First-principles data

- monoclinic HfO2 [P21/c], Y on Hf's site next to interstitial Cu, in its lowest form at each charge: DD-r2SCAN (remark: not checked against measurements) (0/+) level relative to the valence band maximum 3.31 eV, pressure derivative of the (+1/0) level position above the valence-band maximum -17 meV/GPa, pressure coefficient of the energy separation from the (+1/0) level up to the CBM 24 meV/GPa
- Dy2O3 [Ia-3], K on Dy's site, on the 8a site with 6 O neighbours at a mean 2.28 Å: DD-RSH-CAM (remark: a charge may not be stable; the host's gap may be too wide; 4f levels left out) (-/0) level relative to the valence band maximum 2.06 eV, (-/0) level's depth below the conduction band minimum 4.67 eV, (2-/-) level relative to the valence band maximum 2.26 eV, (2-/-) level's depth below the conduction band minimum 4.47 eV
- alpha-quartz SiO2 [P3_221], pair made of a C substitutional on O and the K interstitial, spin magnetic moments of 0 and 1 μB in charge states +3 and +2, respectively: HISS (remark: it has rearranged away from the named sites; the same atoms are lower as another defect; the pair isn't bound at some charges; an unsure charge correction; this method missed its lab check) (2+/3+) level relative to the valence band maximum 1.32 eV, (2+/3+) level's depth below the conduction band minimum 7.65 eV
- 4H-SiC [P6_3mc], pair made of a Ti substitutional on Si and the F interstitial, charge-state-specific ground-state geometry: DD-r2SCAN (remark: its two charges lie on unlike sites or axes; not checked against measurements) (-/+) level relative to the valence band maximum 1.32 eV, pressure derivative of the (+1/-1) level position above the valence-band maximum -3 meV/GPa, pressure coefficient of the energy separation from the (+1/-1) level up to the CBM 6 meV/GPa
- an extra Ta atom in amorphous Al2O3, mean over cells' lowest sites: HSE06 on r2SCAN geometries (remark: not checked against measurements; a learned potential made the glass) (3+/4+) level relative to the valence band maximum 2.76 eV, (2+/3+) level relative to the valence band maximum 3.47 eV, (+/2+) level relative to the valence band maximum 4.24 eV, (0/+) level relative to the valence band maximum 4.47 eV
- cubic BP, Re substitutional on B: DD-RSH-CAM (remark: spin-orbit coupling matters here, and is left out; less sure for a partly filled d or f shell; a charge may not be stable) (0/+) level relative to the valence band maximum 0.04 eV, (0/+) level's depth below the conduction band minimum 1.91 eV
- zircon-type ZrSiO4, pair made of an Al substitutional on Si and a vacant O site, charge-state-specific ground-state geometry: DD-r2SCAN (remark: not checked against measurements) (+/2+) level relative to the valence band maximum 1.33 eV, pressure derivative of the (+2/+1) level position above the valence-band maximum -14 meV/GPa, pressure coefficient of the energy separation from the (+2/+1) level up to the CBM 41 meV/GPa
- gallium nitride GaN, pair made of a Zn substitutional on Ga and a vacant Ga site, N↑ − N↓ equivalent to 2 μB at q = 0 and 3 μB at q = -1, higher-lying local minimum at q = 0: HISS (remark: the same atoms are lower as another defect; may be a broken-symmetry spin state; the spin is unsure; this method missed its lab check) (-/0) level relative to the valence band maximum 1.60 eV, (-/0) level's depth below the conduction band minimum 2.46 eV
- wurtzite BeO [P63mc], Cd on Be's site: HSE (remark: a charge may not be stable; the host's gap may be too narrow) (-/0) level relative to the valence band maximum 8.07 eV, (-/0) level's depth below the conduction band minimum 1.50 eV, (2-/-) level relative to the valence band maximum 8.15 eV, (2-/-) level's depth below the conduction band minimum 1.42 eV
- zinc-blende SiGe, pair made of a P substitutional on Ge and a vacant Si site, ordered compound, not a random alloy, M_tot(q = -1) = 2 μB, M_tot(q = -2) = 1 μB: HISS (remark: the spin is unsure; this method missed its lab check) (2-/-) level relative to the valence band maximum 1.15 eV, (2-/-) level's depth below the conduction band minimum 0.20 eV
- aluminum nitride AlN, Al-on-N antisite defect, spin magnetic moments of 3 and 2 μB in charge states +1 and 0, respectively: r²SCAN (remark: this method missed its lab check) (0/+) level relative to the valence band maximum 2.99 eV, (0/+) level's depth below the conduction band minimum 1.92 eV
- indium aluminum arsenide InAl3As4 [P-43m], W substitutional on In, ordered alloy: r2SCAN with HSE06 band edges (remark: spin-orbit coupling matters here, and is left out; less sure for a partly filled d or f shell) (0/+) level relative to the valence band maximum 1.38 eV, (0/+) level's depth below the conduction band minimum 0.77 eV, (-/0) level relative to the valence band maximum 1.97 eV, (-/0) level's depth below the conduction band minimum 0.19 eV
- cubic BAs [F-43m], Mn substitutional on B, spin magnetic moments of 3 and 4 μB in charge states +1 and 0, respectively: HSE (remark: may be a broken-symmetry spin state) (0/+) level relative to the valence band maximum 0.04 eV, (0/+) level's depth below the conduction band minimum 1.79 eV
- hexagonal La2O3 [P-3m1], Co interstitial: HSE (remark: a lower state may be missing; less sure for a partly filled d or f shell; r2SCAN misplaces the host's 4f levels; an unsure finite-size correction; a charge may not be stable; the carriers may be the host's own; the host's gap may be too narrow; this method missed its lab check) (4+/5+) level relative to the valence band maximum 0.40 eV, (4+/5+) level's depth below the conduction band minimum 4.84 eV
- gallium aluminum nitride GaAl7N8 [Cm], K substitutional on Al, ordered compound, not a random alloy, Wyckoff site 2a, 4 × N at d_avg = 1.90 Å: DD-RSH-CAM (+/2+) level relative to the valence band maximum 1.09 eV, (+/2+) level's depth below the conduction band minimum 4.89 eV, (0/+) level relative to the valence band maximum 1.66 eV, (0/+) level's depth below the conduction band minimum 4.33 eV
- α-Al2O3 [R-3c], Zn on Al's site next to interstitial H, in its lowest form at each charge: HSEsol (remark: not checked against measurements) (0/+) level relative to the valence band maximum 0.50 eV, pressure derivative of the (+1/0) level position above the valence-band maximum -8 meV/GPa, pressure coefficient of the energy separation from the (+1/0) level up to the CBM 57 meV/GPa